First-principles data

[PET-OMat-S (machine-learned potential)] PdPtTa₆ (space group P4/mmm, tetragonal): isotropic shear modulus μ (Hill approximation) = 59.35 GPa, Hill-averaged Young's modulus = 162.2 GPa, second-order elastic constant C11 = 283.3 GPa, second-order elastic constant C12 = 158.1 GPa, second-order elastic constant C13 = 172.4 GPa, second-order elastic constant C33 = 250.2 GPa
[MACE-MPA-0 (machine-learned potential)] In2Al4PAs5 (space group Cm): isotropic shear modulus μ (Hill approximation) = 30.16 GPa, Hill-averaged Young's modulus = 79.19 GPa, Hill-averaged Poisson ratio = 0.313, hardness (Vickers, empirical estimate) = 4.554 GPa, polycrystalline longitudinal sound velocity = 5.170 km s⁻¹, polycrystalline transverse sound velocity = 2.698 km s⁻¹
[PET-OMAD-S (machine-learned potential)] As₇Ga₅In₂ (space group R3m, rhombohedral): isotropic shear modulus μ (Hill approximation) = 31.29 GPa, Hill-averaged Young's modulus = 79.90 GPa, second-order elastic constant C11 = 106.3 GPa, second-order elastic constant C12 = 38.43 GPa, second-order elastic constant C13 = 31.93 GPa, second-order elastic constant C33 = 119.4 GPa
[r²SCAN] Al₂InSb₃ (space group Imm2, orthorhombic): isotropic shear modulus μ (Hill approximation) = 28.91 GPa, Hill-averaged Young's modulus = 73.07 GPa